Simulation summary

rhombohedral BaLaTe₂ in R3̄m by r2SCAN+SOC → calculated energy band gap 0.0 eV
tetragonal Sc₃PdNi₂ in P4/mmm, (110) surface plane, 9.0 Å thin film by HSE06 → calculated energy band gap 0.0 eV
tetragonal WPtCu in P4/nmm, (100) surface plane, 5.5 Å thin film by LDA → workfunction 5.0 eV
CuSnF6 in P-1 by HSE06 → magnetic moment 0.1 μB per atom
rhombohedral CaLa₂RhS₆ in R3̄ by HSE06 (remark: doubtful: it includes the strain energy of another functional's geometry) → enthalpy of formation -1.6 eV/atom
Li2InSbSe4 in I-4m2 by r2SCAN → DOS within ~0.4 eV of E_F 0.110 states/eV per atom
cubic MgFeIr₂ in Fm3̄m, (110) surface plane, 6.4 Å thin film by MVS → DOS within ~0.2 eV of E_F 0.747 states/eV per atom, electron spin polarization in an energy window around E_F -19.84 %, highest spin moment of any atom 3.371 μB
Hf5Ru4Co in P4/mmm, (101) surface, 9.4 Å film by HSE06 → calculated energy band gap 0.0 eV
hexagonal Ca₅Mg in P6̄m2, Al_Mg, 1-in-4 replacement by PBEsol → mean dopant-site bond length (CN = 12) 3.573 Å, change in cell volume per atom -0.234 %
monoclinic In₃Al₂GaP₆ in Cm by r2SCAN+rVV10 → mixing enthalpy with respect to Cm InGaP₂ and Cm InAlP₂ 0.580 meV per atom
trigonal MgZn₃S₃Te in P3m1, neutral Te_S (site 3 of 6), pure-element reservoirs, 48-atom supercell by LDA (remark: doubtful: it includes the strain energy of another functional's geometry) → defect formation energy 0.7 eV
M-type gadolinium orthotantalate, Pb_Ta, 1-in-4 replacement by MS1 (remark: doubtful) → net magnetic moment of the simulation cell (spin only) 13 μB, highest spin moment of any atom 6.816 μB
monoclinic Ca₃La₆BC₂Sn₃ in C2/m by PBEsol → DOS within ~0.4 eV of E_F 0.472 states/eV per atom, mixing enthalpy with respect to P4/mmm CaLa₂CSn and P4/mmm CaLa₂BSn 4.874 meV per atom
Li2RaGeTeSe3 in Cm by PBEsol → directionally averaged hole effective mass (harmonic mean) 0.686 m₀, mixing enthalpy with respect to I4̄2m Li₂RaGeSe₄ and I4̄2m Li₂RaGeTe₄ 9.191 meV per atom
trigonal Pb₂CdSeTe₂ in P3̄m1 by r2SCAN → calculated largest eigenvalue gap in the neighborhood of the Fermi level 0.417 eV, calculated HOMO-LUMO gap 0.417 eV
monoclinic Sc₂In₂Ga₃N₇ in Cm by PET-MAD-S 1.6+D3(BJ) (machine-learned potential) → volume 11 Å³ per atom